Simulation summary

Compound & Space group & System & Functional & Remark & Result \\
\hline
CuScHfSe4 & Imma & Cu vacancy, in the growth that favours it most & r2SCAN with HSE06 band edges & - & formation energy with Fermi level at valence band top (charge 0) 0.44 eV; formation energy with Fermi level at valence band top (charge -1) 0.44 eV \\
α-MgSO4 & - & O_i, growth conditions most conducive to defect formation & r2SCAN with HSE06 band edges & - & formation energy with Fermi level at valence band top (charge +1) 2.39 eV; formation energy with Fermi level at valence band top (charge 0) 3.75 eV; formation energy with Fermi level at valence band top (charge -1) 8.36 eV; formation energy with Fermi level at valence band top (charge -2) 12.38 eV \\
6H-ZnS & P63mc & N on S's site, site 2b at 1/3 2/3 0.29, in the growth that favours it most & r2SCAN with HSE06 band edges & further charges may be stable & formation energy with Fermi level at valence band top (charge -1) 3.16 eV \\
orthorhombic BaLaAgSe2S & Cmcm, no. 63 & N_Se, growth conditions most conducive to defect formation & r2SCAN+rVV10 with HSE06 band edges & further charges may be stable & formation energy with Fermi level at valence band top (charge +1) 4.25 eV; formation energy with Fermi level at valence band top (charge 0) 3.95 eV; formation energy with Fermi level at valence band top (charge -1) 4.65 eV \\